Computed values

When Bi_Pd in B2 PdAl (substitution level 1/16) is calculated with MACE-MPA-0 (machine-learned potential), the substitution energy E_sub is 4.25 eV.

When neutral V_As (site 2 of 7) in Ga2Al5As7 (space group R3m) (42-atom cell, μi = μi(pure element)) is calculated with LDA (remark: doubtful: it includes the strain energy of another functional's geometry), the energy of formation is 3.50 eV.

When LuCd8S9 (space group R3m) (far pair) is calculated with HSE06, the theoretical largest Eg near the Fermi energy is 2.205 eV and the theoretical ε(lowest unoccupied) − ε(highest occupied) is 0.000 eV.

When Br_S in MgAg2TiS4 (space group I-4) (substitution level 1/16) is calculated with LDA (remark: doubtful: it includes the strain energy of another functional's geometry), the substitution energy E_sub is 0.59 eV.

We ran HSE06 on alpha-Ta2C (space group P-3m1) and found that its electronic density of states near the Fermi level (within about 0.4 eV) is 0.202 states/eV per atom.

When the (010) surface of Rb3Li2I5 (space group Immm) (6.1 Å film) is calculated with PBEsol, the theoretical lowest direct bandgap is 3.576 eV.

We ran PBEsol on Sb_Ge (site 2 of 2) in Co2GeSi (space group R3) (substitution level 1/8) and found that its substitution energy E_sub is 1.50 eV.

We ran PBEsol on zinc-blende CdS (remark: doubtful) and found that its average ε∞ is 6.641 and its isotropically averaged refractive index n(λ → ∞) is 2.577. As measured, it has an electronic permittivity of 5.27 (zincblende) and a refractive index of 2.5 (hawleyite, at 589 nm).

When a sheet of Sn3Ge3S4Se8 is calculated with PBEsol (remark: doubtful: the reference from which the result counts may be unsound), the mixing enthalpy ΔH_mix with respect to Sn3S2Se4 and Ge3S2Se4 in the same 2D structure is 20.42 meV atom⁻¹.

We ran HSE06 on the BaTiO3(001) surface (space group C2/c) (d_slab = 11.9 Å) and found that its CBM depth below vacuum is 1.14 eV. When BaTiO3 (phase not stated) is measured, the electron affinity is 3.82 eV (conduction band minimum relative to vacuum).

When Si_C in antiperovskite Ni3ZnC (substitution level 1/8) is calculated with LDA, the electronic density of states near the Fermi level (within about 0.4 eV) is 0.544 states/eV per atom.

We ran HSE12s on neutral V_S (site 3 of 3) in NbW3S3Se5 (space group Pm) (24 atoms per supercell) (remark: doubtful: the k-mesh, or the interpolation on it, may be too coarse) and found that its electronic density of states near the Fermi level (within about 0.4 eV) is 0.220 states/eV per atom.

We ran r2SCAN+D3(BJ)-ATM on the Zr3TaN2(010) surface (space group Cmcm) (d_slab = 11.0 Å) and found that its workfunction is 3.62 eV.

We ran PBEsol on neutral Cu_Ni (site 6 of 7) in CoNi14Cu (space group Amm2) (48 atoms per supercell) and found that its average outward movement of the atoms coordinating the defect site is 0.012 Å and its maximum atomic displacement in the host lattice is 0.013 Å.

When neutral Ag_Sn in ScAgSnS4 (space group Imma) (28-atom cell, μi = μi(pure element)) is calculated with r2SCAN, the energy of formation is 2.68 eV.

We ran r2SCAN on the Ti2RuB2(100) surface (space group P4/mbm) (d_slab = 11.6 Å) and found that its mean nearest-neighbour (NN) spacing is 2.100 Å, its film thickness measured between the outermost atomic centers is 10.68 Å and its separation of the closest pair of atoms is 1.746 Å.

We ran HSE06 on the Ca2Sc2Sb2P(100) surface (space group I4/mmm) (d_slab = 7.2 Å) (remark: doubtful: it includes the strain energy of another functional's geometry) and found that its surface energy σ is 0.68 J m⁻².

We ran r2SCAN on MgCdTe2 (space group Cm) and found that its average distance from Te to its 4 nearest neighbors is 2.818 Å.

When Co_Pd (next to 7 Ge and 1 Pd) in Pd3Ge4 (space group R-3m) (substitution level 1/12) is calculated with PET-OMat-S (machine-learned potential), the substitution energy E_sub is 0.38 eV.

We ran HSE06 on Sn_Ga in InGa2 (space group Fd-3m) (substitution level 1/16) (remark: doubtful) and found that its substitution energy E_sub is 0.11 eV.

We ran PBEsol+DMFT on Ta2WMoN4 (space group P2/m) and found that its largest long-lived d-shell local moment in the paramagnetic state is 0.125 Bohr magnetons and its largest instantaneous d-shell magnetic moment is 1.637 Bohr magnetons.

We ran HISS+SOC on the In2TeS4(100) surface (space group I4/m) (d_slab = 3.6 Å) and found that its CBM depth below vacuum is 6.58 eV.

When the (110) surface of Ta3MnRu2 (space group P4/mmm) (6.4 Å film) is calculated with HSE06 (remark: doubtful: it includes the strain energy of another functional's geometry), the surface energy σ is 2.83 J m⁻².

When MgPtO3 (space group R3c) is calculated with r2SCAN, the theoretical largest Eg near the Fermi energy is 1.573 eV and the theoretical ε(lowest unoccupied) − ε(highest occupied) is 1.573 eV.